Calculated properties

Compound, Space group, Functional, Result
La2Pt3AlSn4, P-4m2, r²SCAN, number of electrons in occupied 3p states per Al atom 2.1; occupied Al 3p band center relative to the Fermi level -4.05 eV; number of electrons in occupied 5s states per Sn atom 1.3; occupied Sn 5s band center relative to the Fermi level -8.11 eV; number of electrons in occupied 5p states per Sn atom 2.7; occupied Sn 5p band center relative to the Fermi level -3.52 eV
Nb(AsF6)F4, P-1, r2SCAN+rVV10, second-order elastic constant C45 -0.2 GPa; second-order elastic constant C46 -0.6 GPa; second-order elastic constant C56 -2.4 GPa
MnNi5Ga2, I4/mmm, r²SCAN, cell volume per atom 11.6 Å³ per atom
Ag2Au3S3, C2, r2SCAN+rVV10, second-order elastic constant C46 2.6 GPa
Hf2TiC3, Pnma, r²SCAN, real dielectric function ε_1(633 nm) 4.7; dielectric loss factor ε″ at 633 nm wavelength 16
CrNiRhIr, Pmm2, r²SCAN, ΔE_f -0.08 eV/atom
LaYPt2Ge4, Immm, r²SCAN, 400–700 nm absorption cross section per volume of a sphere in water in the small-particle limit 13 μm²/μm³; 700–1350 nm absorption cross section per volume of a sphere in water in the small-particle limit 6.0 μm²/μm³
LaRhSbO, P4/nmm, r²SCAN, D(E_F) with spin-orbit interaction 0.51 per eV per atom